| Compound | Symmetry | Case | Theory | Remark | Defect formation energy [eV] |
|---|---|---|---|---|---|
| InGaAlP3 | P21 | neutral P-on-Ga antisite, 24-atom cell, from the pure elements | PBEsol | - | 2.4 |
| Sr2In2Al | C2/m | neutral Al interstitial (Al_i), relative to the pure elements, supercell of 30 atoms | r2SCAN+SOC | doubtful: it includes the strain energy of another functional's geometry | 1.1 |
| ScWCr4 | F-43m | neutral Sc antisite on the Cr site (Sc_Cr), relative to the pure elements, supercell of 24 atoms | r2SCAN+rVV10 | doubtful | 1.7 |
| Sr2Mg4SnGe3 | P-4m2 | neutral Mg vacancy (site 2 of 3), 30-atom cell, from the pure elements | rev-vdW-DF2 | doubtful: it includes the strain energy of another functional's geometry | 1.9 |
| CaYAgCu | F-43m | neutral Ca monovacancy (V_Ca), relative to the pure elements, supercell of 32 atoms | LDA | doubtful: it includes the strain energy of another functional's geometry | 2.9 |
| SnWMoS6 | - | neutral Sn antisite on the S site (Sn_S) (next to 2 Mo and 1 W) in a sheet, relative to the pure elements, supercell of 27 atoms | PBEsol | doubtful | 1.9 |
| W3RhB3 | Cmcm | neutral W monovacancy (V_W) (4-fold site), relative to the pure elements, supercell of 42 atoms | PET-OMat-S (machine-learned potential) | - | 2.1 |
| BaNi2Ga2 | I4/mmm | neutral Ni vacancy, 25-atom cell, from the pure elements | PBEsol | - | 0.2 |
| Mg12AuIn3 | P4/mmm | neutral Mg monovacancy (V_Mg) (site 2 of 5), relative to the pure elements, supercell of 32 atoms | OFR2 | doubtful: it includes the strain energy of another functional's geometry | 0.8 |
| CuMoO4 | Cmcm | neutral O interstitial (O_i), relative to the pure elements, supercell of 36 atoms | r²SCAN | - | 1.5 |
| La5GeSi2 | Fmmm | neutral La monovacancy (V_La) (14-fold site), relative to the pure elements, supercell of 32 atoms | MACE-MPA-0 (machine-learned potential) | - | 0.9 |
| Ag2AlAsS4 | P1 | neutral S vacancy (site 2 of 4), 32-atom cell, from the pure elements | BEEF-vdW | doubtful: it includes the strain energy of another functional's geometry | 1.3 |
| KNiAu3C6N6 | P312 | neutral C monovacancy (V_C), relative to the pure elements, supercell of 34 atoms | PBEsol | - | 3.0 |
| MgPt2Ni | P4/mmm | neutral Ni monovacancy (V_Ni), relative to the pure elements, supercell of 32 atoms | r²SCAN | - | 1.0 |
| Ca2CoIn8 | P4/mmm | neutral In monovacancy (V_In) (site 1 of 3), relative to the pure elements, supercell of 33 atoms | BEEF-vdW | doubtful: it includes the strain energy of another functional's geometry | 0.6 |
| TiPd3Zn2 | P4/mmm | neutral Pd monovacancy (V_Pd) (next to 4 Pd and 8 Zn), relative to the pure elements, supercell of 24 atoms | optPBE-vdW | doubtful: it includes the strain energy of another functional's geometry | 1.1 |
| MgSc2Sn | P4/mmm | neutral Mg antisite on the Sc site (Mg_Sc), relative to the pure elements, supercell of 32 atoms | SevenNet-0 (machine-learned potential) | - | 0.5 |
| La3Ga3Al | P-1 | neutral La monovacancy (V_La) (next to 7 Ga and 4 La), relative to the pure elements, supercell of 28 atoms | PBEsol | - | 2.8 |
| Hf2TaAu | P4/mmm | neutral Ta vacancy, 32-atom cell, from the pure elements | PBEsol | doubtful: it relaxed to a cell whose proportions differ from the given one's by over 8% | 1.8 |
| Sn7Ge9 | P1 | neutral Ge-on-Sn antisite (site 4 of 7), 32-atom cell, Sn-rich | r2SCAN+rVV10 | doubtful: it includes the strain energy of another functional's geometry | -0.1 |
| PdGa5 | I4/mcm | neutral N at an interstitial site (N_i), Pd-rich environment, 24 atoms per supercell | PBEsol | doubtful | 0.6 |
| Ba3MgTaNbO9 | P3m1 | neutral O monovacancy (V_O) (next to 1 Mg and 1 Ta), relative to the pure elements, supercell of 30 atoms | r²SCAN | - | 6.8 |
| YSc5S6 | C2/m | neutral N interstitial, 36-atom cell, from the pure elements | r²SCAN | - | 0.0 |
| Zr10AlSnSb4 | C2 | neutral Zr antisite on the Sb site (Zr_Sb), relative to the pure elements, supercell of 32 atoms | r²SCAN | - | 3.0 |